First-principles data

Re2AlB2 [Cmmm], neutral B vacancy, 25-atom cell | r2SCAN | greatest distance moved by any host atom: 0.110 Å
WMo₂S₃Se₃ [Cm], neutral Cuᵢ center, cell size N_atoms = 27 | PBE+D3(BJ) | greatest distance moved by any host atom: 0.107 Å
BGSe [Pc], neutral Liᵢ center, cell size N_atoms = 24 | r2SCAN | greatest distance moved by any host atom: 1.064 Å
titanium diantimonide [I4/mcm], neutral Tiᵢ center, cell size N_atoms = 24 | r2SCAN | greatest distance moved by any host atom: 0.627 Å
ordered Sn₀.₂Si₀.₈C [I4̄m2], neutral Snᵢ center, cell size N_atoms = 50 | PBEsol | greatest distance moved by any host atom: 1.181 Å
elemental iron [I4/mmm], neutral Bᵢ center, cell size N_atoms = 32 | PBE | greatest distance moved by any host atom: 0.183 Å
lithium bismuth oxide LiBiO₂ [Pmm2], neutral V_O center (next to 2 Li), (100) biaxial strain ε = +4.5% (indexed on the ordered crystal's axes), 32 atoms per cell | PBE+D3(BJ) | greatest distance moved by any host atom: 0.307 Å
Zr₃Si₃N₈ [R3], neutral V_N center (next to 2 Si), cell size N_atoms = 28 | r2SCAN | greatest distance moved by any host atom: 0.289 Å
HfGeZr2S8 [P-42m], neutral S vacancy (4-fold site), 24-atom cell | PBE | greatest distance moved by any host atom: 0.487 Å
GaAl4Sb5 [Cm], neutral Sb interstitial, 30-atom cell | PBE | greatest distance moved by any host atom: 2.273 Å
Y2Sc3InN6 [Cm], neutral N interstitial, 24-atom cell | PBE | greatest distance moved by any host atom: 0.598 Å
ordered Zr₀.₅Ti₀.₅H [Pmmm], neutral Hᵢ center, cell size N_atoms = 32 | PBEsol | greatest distance moved by any host atom: 0.051 Å
strontium copper iron oxide Sr₃CuFe₂O₆ [P4/mmm], neutral Oᵢ center, cell size N_atoms = 48 | PBEsol | greatest distance moved by any host atom: 0.191 Å
ordered Mg₀.₅Zn₀.₅O [R3m], neutral Oᵢ center, cell size N_atoms = 28 | r2SCAN | greatest distance moved by any host atom: 0.783 Å
scandium iridium silicide Sc₄Ir₇Si₆ [Im3̄m], neutral Nᵢ center, cell size N_atoms = 34 | r2SCAN | greatest distance moved by any host atom: 0.263 Å
L12 Ni3Fe [Pm-3m], neutral H interstitial, 32-atom cell | PBE | greatest distance moved by any host atom: 0.030 Å
GeCr2SiTe6 [R3], neutral Te interstitial, 30-atom cell | rVV10 | greatest distance moved by any host atom: 1.241 Å
delafossite PtCoO₂, neutral Hᵢ center, cell size N_atoms = 28 | PBEsol | greatest distance moved by any host atom: 0.110 Å
ordered Sc₀.₅In₀.₅N [P6̄m2], neutral Nᵢ center, cell size N_atoms = 32 | PBEsol | greatest distance moved by any host atom: 0.177 Å
MgTiTa2O8 [P2], neutral O interstitial, 24-atom cell | PBEsol | greatest distance moved by any host atom: 0.591 Å
ordered Ge₀.₅Si₀.₅C [R3m], neutral Cuᵢ center, cell size N_atoms = 28 | PBE | greatest distance moved by any host atom: 0.128 Å
GeSi₁₄C [P3m1], neutral V_Si center (site 6 of 14), cell size N_atoms = 48 | PBEsol | greatest distance moved by any host atom: 0.338 Å
SiC [P3m1], neutral Si interstitial, 40-atom cell | PBEsol | greatest distance moved by any host atom: 0.190 Å
cubic aluminum trifluoride, neutral Oᵢ center, cell size N_atoms = 32 | PBE | greatest distance moved by any host atom: 1.840 Å